Simulation summary

HfNbV2C4 [Pmm2], on the lattice of HfNbTi2C4 | rev-vdW-DF2 | electronic DOS in a window of about ±0.2 eV centered on the Fermi energy: 0.463 states/eV per atom